DFT results

rev-vdW-DF2 gives the reaction (CH3)3CNH* → (CH3)3CN* + H* on Mo(111) (remark: this method missed its lab check) a forward activation barrier from the adsorbed reactant of 0.95 eV.
HSE06-D3(BJ)//r2SCAN+rVV10 gives the etch step (*Ge)3GeCl + MeOH(g) → (*Ge)3Ge(OCH3) + HCl(g) (MeOH replacing Cl) on (111)-oriented germanium in which every top surface atom carries one Cl atom (supercell cross-section 1.25 nm²) (remark: its k-points omit Γ, so the gap may be too wide) a vacuum-referenced energy of the slab's lowest unoccupied state after reaction and desorption of any volatile product of -4.58 eV.
LC-ωPBE-D3(BJ)/SMD//B3LYP-D4 gives the aqueous oxidation of the Si-Si bond of SiH2(SiH3)-SiH3 (a cluster model of silicon) by HOCl (3 further explicit waters, etchant at 1 mol/L, one-step oxidation) (remark: this method missed its lab check) a reactant-complex free energy at 25 °C, referenced to the free reactants of 28.7 kJ/mol, a Gibbs energy of the transition state relative to the separated reactants (2 Si-O bonds form, Si-Si breaks, O-Cl breaks and 2 H transfers, 25 °C) of 131.5 kJ/mol and a Gibbs energy ΔG of the post-reactive complex relative to the reactants at infinite separation (25 °C) of -387.2 kJ/mol.
optB86b-vdW gives a bilayer of α-In2Se3 (fourfold side down) on α-In2Se3 (fourfold side up) in AcBbA BaAcB stacking (registry given bottom first, anions in caps) (remark: not checked against measurements) a vacuum-aligned VBM (upper-side vacuum) of -6.436 eV and a CBM vs. vacuum (top surface) of -5.937 eV.
hybrid DFT (HSE06) gives a Ga dopant on a Ge site in rutile GeO2 (most stable geometry for each charge state) (remark: the supercell may bias an open shell's anisotropy; not checked against measurements) a CTL (0/-1) referenced to the valence band edge, cell volume changed hydrostatically by -1.5% of 0.221 eV, a CTL (0/-1) referenced to the valence band edge, cell volume changed hydrostatically by +1.5% of 0.257 eV, a thermodynamic transition level ε(0/-1) relative to the valence band maximum under -2% biaxial strain in the (001) plane of 0.217 eV, a thermodynamic transition level ε(0/-1) relative to the valence band maximum under +2% biaxial strain in the (001) plane of 0.280 eV, a defect level E(0/-1) − Ev, uniaxially stressed along [100] to -1% strain of 0.241 eV and a defect level E(0/-1) − Ev, uniaxially stressed along [100] to +1% strain of 0.249 eV.
PBEsol on r2SCAN+rVV10 geometries predicts that a zero-bias (short-circuit) FE-ZrO2(001) (Pca2_1) capacitor with two LaO-terminated LaNiO3(001) contacts (8 cation planes thick, cubic perovskite LaNiO3 strained to fit the film, abrupt single-domain model, polarization counted from cubic fluorite) (remark: not checked against measurements; the electrode is strained by up to 5.7%; an electrode reconstructed) has an out-of-plane electric field in the film (negative when opposite to the polarization) of -1.6 MV/cm.
DFT (PBEsol) predicts that Co at an interstitial site in NiSi2 (space group Fm-3m) (remark: not checked against measurements; the real crystal may never be dilute in its defects) has a formation energy relative to the most stable Co site in the extreme Ni-rich limit, where a native defect has zero formation energy of 2.00 eV, a formation energy relative to the most stable Co site in the extreme Si-rich limit, where a native defect has zero formation energy of 3.42 eV and an E_f − E_f,min for Co sites at mid-range chemical potentials of 2.71 eV.
r2SCAN+rVV10 gives P21/c-phase ZrO2 with 3.12% of cation sites Al, 3.12% of cation sites Ga and 1.56% of O sites vacant to compensate charge (zero stress, one Zr30AlGaO63 special quasirandom structure (SQS)) an average effective coordination number of Al of 5.6, a mean interatomic distance from Al to its bonded neighbors of 1.952 Å, an average effective coordination number of Zr of 6.5, a mean interatomic distance from Zr to its bonded neighbors of 2.133 Å, an average effective coordination number of Ga of 4.6 and a mean interatomic distance from Ga to its bonded neighbors of 1.954 Å.
DFT (PBEsol) gives the Mo monomer on a monolayer of Cu strained pseudomorphically to Rh(111) (remark: the added element's arrangement is assumed) a d_min(adatom–Cu) at the saddle point of the lowest-energy hopping path of 2.40 Å, an elevation above the unadsorbed surface's outermost atom at the activated state of the easiest hop of 1.76 Å, a Bader charge at the saddle point for the most favorable hop of 0.39 e and an abs(μ_spin) on the adatom (Hirshfeld, easiest-hop saddle) of 3.29 μB.
r2SCAN with HSE06 band edges gives a P dopant on an Al site in Al7BN8 (space group Cm) (ordered alloy, 4-fold N-coordinated 4b site, mean host bond length 1.88 Å, optimal growth conditions for incorporation on this site, μ(P) = 0 eV and μ(Al) = -2.23 eV with respect to the elements) (remark: a lower state may be missing; the host itself is unstable; the chemical potentials are unsure; not checked against measurements) a formation energy at the VBM for charge state +2 of -5.30 eV and a defect formation energy at mid-gap of -0.22 eV.
DFT (r2SCAN) predicts that an Er dopant on a Zn site in ZnInGaO4 (space group R3m) (ordered approximant, net defect charge +1 e) has a distance of the erbium atom from its nominal lattice position of 0.02 Å.
hybrid DFT (HSE06) predicts that a N dopant on an O site in ferroelectric orthorhombic HfO2 (Wyckoff 4a site, coordinated by 3 Hf and 1 O, mean neighbour distance 2.21 Å) (remark: a further charge may be stable; not checked against measurements) has a lowest stable charge state of -1 e.
PBEsol (partly with r2SCAN force constants) + T-matrix and Boltzmann transport gives a Ge dopant on a Mg site in rock-salt MgO (N_defect = 1E+20 cm-3, zero defect charge) (remark: the same calculation in r2SCAN missed its lab check) a κL (300 K, defect mass perturbation only) of 45.6 W/m-K and a LTC at 300 K with the defect modelled solely by changes in interatomic force constants of 46.2 W/m-K.
r2SCAN-D4//ωB97X-D3(BJ) gives the gas-phase dissociative ionization e⁻ + Y(tBu)Cl2 → YCl2⁺ + tBu + 2 e⁻ (remark: not checked against measurements) a 0 K thermochemical threshold energy of 8.84 eV.
DFT (r2SCAN) predicts that Pt migration by the vacancy mechanism in NiAl (space group Pm-3m) (on Al's site, paired with a vacancy of Al) has a Bader atomic charge of platinum in the transition-state configuration of -1.30 e, a transition-state platinum magnetic moment of 0.0 μB, a V_rel (saddle point) of 2.2 Å³, a d_min(Pt-Ni) at the TS of 2.56 Å and a d_min(Pt-Al) at the TS of 2.66 Å.
r2SCAN+rVV10 predicts that magnesium- and hafnium-codoped wurtzite GaN, with 25% and 25% of cation sites occupied, respectively (cell and ions relaxed to zero stress, one Ga24Mg12Hf12N48 SQS cell, single ferroelectric domain) (remark: not checked against measurements) has an e33 of 2.53 C m⁻², an e31 of -0.51 C m⁻², an e15 of -0.26 C m⁻² and an e31,eff of a substrate-clamped thin film of -2.18 C m⁻².
r2SCAN + harmonic transition-state theory predicts that a near-interface Si dangling bond with three Si back-bonds at Si2N2O/Si(001) (1.0 Å into the Si from interface 2, total charge +1, reaction: Si-H + H on an anion → bare Si + H2) (remark: one path at one site in one model; the H2 is bound to the site; only H's modes are counted; no tunnelling; the same calculation in HSE06 missed its lab check) has a kf,H/kf,D at 125 °C of 3.6, a kf,H/kf,D at 400 °C of 2.3, a reverse H/D kinetic isotope effect at 125 °C of 1.8 and a reverse H/D kinetic isotope effect at 400 °C of 1.7.
hybrid DFT (HSE06) gives Ge_Se in free-standing monolayer 2H-WSe2 (remark: such values missed their lab check) a (-1/-2) CTL above the VBM of 2.15 eV, a (-1/-2) CTL below the CBM of -0.07 eV and a CTL (-1/-2) w.r.t. vacuum of -3.33 eV.
r2SCAN+rVV10//rev-vdW-DF2 predicts that cyclo[CH(O)CHCH2CHCHCH](ads) + O(ads) → cyclo[CH(O)CHCHCHCHCH](ads) + OH(ads) on Ir(111) (remark: the same calculation in rev-vdW-DF2 missed its lab check) has an activation energy relative to the separately adsorbed reactants of 1.69 eV.
DFT (r2SCAN) predicts that an O atom (neighbours Ga at 1.83 Å (which has 3 O), In at 2.07 Å (5 O), In at 2.28 Å (6 O); 3.05 Å from the defect) at an O vacancy (charge +1; the missing O was bonded to 1 In and 2 Ga; nearest metals Ga at 1.8 Å, Ga at 1.8 Å, In at 2.5 Å, Ga at 3.0 Å and Zn at 3.2 Å) in amorphous 1:3:2 indium-gallium-zinc oxide (remark: a learned potential made the glass; this form is never the stable one in HSE06) has an integrated s spin density within the atom's PAW sphere of 0.004 electrons and a p-electron spin moment of the atom within its PAW sphere of 0.073 electrons.
scalar-relativistic ωB97M-V predicts that a neutral Rb atom interacting with a neutral Mo atom in vacuum (lowest-energy electronic solution found, classical scattering integral over the repulsive part of the pair potential, energy as ECM) (remark: not checked against measurements) has a momentum-transfer cross section at 100 eV of 4.91 Å², a momentum-transfer cross section at 300 eV of 3.08 Å², a momentum-transfer cross section at 1000 eV of 1.65 Å² and a momentum-transfer cross section at 3000 eV of 0.854 Å².
scalar-relativistic r2SCAN predicts that an isolated pair of neutral H and Mn atoms (lowest electronic state found, classical scattering by the repulsive part of the potential, by centre-of-mass energy) (remark: not checked against measurements) has a momentum-transfer cross section at 100 eV of 0.766 Å², a momentum-transfer cross section at 300 eV of 0.353 Å², a momentum-transfer cross section at 1000 eV of 0.119 Å² and a momentum-transfer cross section at 3000 eV of 0.0335 Å².
harmonic transition-state theory on RPBE//rev-vdW-DF2 predicts that the reaction Ti(CH3CH(CH3)O)2* → Ti(CH3CH(CH3)O)(CH3C(CH3)O)* + H* on Al-terminated Al3Ti(110) (remark: the program warned about an electronic state; the barrier may be too low, as DFT didn't follow the whole path) has a common logarithm of the rate constant of the back reaction in s⁻¹ per site, at 300 °C and unit coverages of 11.3.
r2SCAN+rVV10//rev-vdW-DF2 predicts that the elementary step SiH3CH3* + * → SiH2CH3* + H* on tetragonal MoSi2(112) with Si termination (remark: not checked against measurements) has a reaction energy relative to isolated adsorbed species, without coadsorbate interactions of -1.24 eV.
r2SCAN+rVV10 gives RuCp2 adsorbed on bare RuO2(110) (coverage 0.85 per nm², intact) (remark: the slab's magnetism is unchecked; the slab's magnetism is probably much exaggerated) a shortest C-Ru bond length between adsorbate and surface of 2.67 Å, a largest Δr(C–C) upon adsorption of 0.024 Å and a largest adsorption-induced change in Ru-C bond length of 0.013 Å.
one-shot HSE06 on r2SCAN+rVV10 orbitals and geometries gives a free-standing (111) film of 5 cation layers cut from polar orthorhombic (Pca21) ZrO2 (polar axis c, 1×2 cell, with 1 × (F⁻ added on the positive face and O replaced by F on the negative face) per 92 Å² cell) (remark: not checked against measurements; includes the effect of the field from its faces' net charge) a surface excess energy per unit area, averaged over the top and bottom surfaces and referenced to the crystal and free HF and H2O at 0 K of 0.943 J m⁻², a relative energy (references: monoclinic P21/c bulk, free HF and free H2O, 0 K) of 331.7 meV per cation and a total-energy change from the pristine slab per charge pair introduced at the surfaces, with HF as reactant and H2O as product (negative = exothermic) of -3.455 eV.
harmonic transition-state theory on optB88-vdW//rev-vdW-DF2 predicts that the elementary step *BN → *B + *N on the Si-terminated (10-12) surface of TaSi2 (remark: the same calculation in rev-vdW-DF2 missed its lab check on barriers; the surface itself rearranges) has a common logarithm of the rate constant of the back reaction in s⁻¹ per site, at 300 °C and unit coverages of 3.6.
HSE06 + Boltzmann transport with a constant mean free path gives LiPd (space group P-6m2) (after r2SCAN structural relaxation) (remark: not checked against measurements) a transverse ordinary magnetoresistance Δρ/ρ0 (three-axis mean, B × mean free path = 100 T·nm) of 0.17 %, a transverse ordinary magnetoresistance Δρ/ρ0 (three-axis mean, B × mean free path = 1000 T·nm) of 8.6 %, an orbital Δρ∥/ρ0 averaged over three axes at Bℓ = 100 T·nm of 0.006 % and an orbital Δρ∥/ρ0 averaged over three axes at Bℓ = 1000 T·nm of 0.22 %.
r2SCAN on r2SCAN+rVV10 geometries gives the reaction Ti-O + H2 → Ti-H + H-O of one molecule with one Ti-O bond in amorphous TiO2 network (local geometry of one bond selected for a low transition state: length 1.87 Å, Ti–O–Ti angles involving it 101° and 124°, 5 O nearest neighbours at the attacked Ti, 3 Ti at the leaving O) (remark: barely checked against measurements; a learned potential made the glass; other bonds change too; probably about 0.2 eV too low, to judge by coupled cluster on molecules; the search is unsure in glasses with a metal; reducing the cations instead may be far more favourable; the attacked bond doesn't fully break) a saddle-point energy (isolated molecule + pristine glass taken as zero) of 1.26 eV.
RPBE gives alpha-LiBi (remark: not checked against measurements) an a-axis ρ₀λ figure of merit in the constant-mean-free-path approximation of 8.96 ×10⁻¹⁶ Ω m², a ρ₀λ product along c (constant mean free path approximation) of 15.3 ×10⁻¹⁶ Ω m² and a directionally averaged resistivity–mean free path product, constant-λ approximation of 10.4 ×10⁻¹⁶ Ω m².
B2GP-PLYP-D3(BJ)//ωB97X-D3(BJ) predicts that the gas-phase ion-pair formation e⁻ + NiCl2(thf) → NiCl2⁻ + THF⁺ + e⁻ (thf: tetrahydrofuran) (remark: not checked against measurements) has a 0 K thermochemical threshold energy of 7.05 eV.
rev-vdW-DF2 predicts that the CH2CHCHC* → CHCHCHC* + H* step on ruthenium/silicon-terminated CsCl-type RuSi(110) has a TS C···H distance (bond cleavage) of 1.64 Å, an abs(ν_imag) at the TS, rigid slab of 776 cm^-1, a net charge on the adsorbate at the saddle point (Bader partitioning) of -1.52 e and a zero-point vibrational energy correction to the forward reaction barrier of -0.16 eV.